First-principles data

r²SCAN+rVV10 run on (HBr)(Br₂) (P1̄) finished: splitting of the top two valence bands = 0.00 eV